At the a hydrogen-like model (on r²SCAN+rVV10's band mass) level, F incorporated on the O sublattice (F<sub>O</sub>) in Sm<sub>2</sub>Ge<sub>2</sub>O<sub>7</sub> [#227] (remark: a hydrogen-like estimate; 4f levels left out) shows a HSE06 depth of the F donor level below the CBM of 0.01 eV and a min(E<sub>T</sub> − E<sub>V</sub>, E<sub>C</sub> − E<sub>T</sub>) for the deepest defect level in HSE06 of 0.01 eV.